the P21/c monoclinic phase of ZrO2 with Ge dopants occupying 6.25% of cation sites (0% biaxial strain relative to the polar phase's (111) plane, lowest-energy orientation for this phase, one Zr30Ge2O64 SQS cell) was studied in r2SCAN+rVV10 (remark: the monoclinic phase is strongly distorted), where its effective coordination number of germanium equals 5.2, its average length of bonds to Ge equals 1.904 Å, its effective coordination number of zirconium equals 6.1, its average length of bonds to Zr equals 2.125 Å, its effective coordination number of oxygen equals 3.0 and its average length of bonds to O equals 2.107 Å.
tetragonal Hf0.5Zr0.5O2:Ge (P42/nmc, Ge at 6.25% of cations) (+2% biaxial strain relative to the polar phase's (001) plane, lowest-energy orientation for this phase, one Hf15Zr15Ge2O64 SQS cell) was studied in r2SCAN+rVV10 (remark: the tetragonal cell is distorted, and is tetragonal only on average), where its effective coordination number of germanium equals 4.0, its average length of bonds to Ge equals 1.790 Å, its effective coordination number of hafnium equals 6.1, its average length of bonds to Hf equals 2.117 Å, its effective coordination number of zirconium equals 6.3 and its average length of bonds to Zr equals 2.137 Å.